With optB88-vdW//rev-vdW-DF2, we obtain for the reaction AlH3(N(CH3)3)* → AlH3* + N(CH3)3* on Ir(111) precovered with 3.1 acac per nm² (1.61 nm² cell, acac: acetylacetonate) (remark: the same calculation in rev-vdW-DF2 missed its lab check on clean surfaces' barriers; a bond is so stretched that an adsorbate may be little more than its pieces; the layer rearranges into a higher form than its reference, and a lower one may exist; an adsorbed state may be short-lived; it may split as it lands; the layer has a lower arrangement that the search missed; the barrier may be far too high, as the path may not begin at the reactant's lowest pose; the search may have missed a lower arrangement of the layer; only an estimate, as no saddle converged) an activation energy from the adsorbed reactant of 1.51 eV.
Calculations on the surface reaction SiH<sub>3</sub>OC(CH<sub>3</sub>)(CHC(CH<sub>3</sub>)(O))_ads → acac_ads + SiH<sub>3</sub>_ads on Ru(10-11) (acac: acetylacetonate) with optB88-vdW//rev-vdW-DF2 (remark: the same calculation in rev-vdW-DF2 missed its lab check; a lower, chelated state may have been missed; the path may rise further; it probably has a faster way to split; only an estimate, as no saddle converged; the top lies below the separated reactants or products) yield an activation energy from the adsorbed reactant of -0.01 eV.
With r2SCAN+rVV10//rev-vdW-DF2, we obtain for chd(ads) → cyclo[CH<sub>2</sub>CHCHCHCHCH](ads) + H(ads) on CH<sub>2</sub>CHCH<sub>2</sub>-precovered Rh(111) (3.0 CH<sub>2</sub>CHCH<sub>2</sub> per nm²) (1.01 nm² cell, chd: 1,3-cyclohexadiene) (remark: the same calculation in rev-vdW-DF2 missed its lab check on clean surfaces' barriers; the layer rearranges into a higher form than its reference, and a lower one may exist; the barrier may be too high, as the path starts above the reactants' lowest state; the slab's lower magnetic state isn't used) an activation energy from the adsorbed reactant of 0.37 eV.
Calculations on the decomposition of surface-bound H<sub>2</sub>O<sub>2</sub> to surface-bound OOH and H on Mo(110) with 4.5 coadsorbed N(CH<sub>3</sub>)<sub>2</sub> per nm² (simulation cell of 1.12 nm² in the surface plane) with RPBE//rev-vdW-DF2 (remark: the path may rise further; only an estimate, as no saddle converged; further bonds break past the saddle; the reactant is unbound in this method, so this means little; the top lies below the separated reactants or products) yield an activation energy from the adsorbed reactant of 0.26 eV.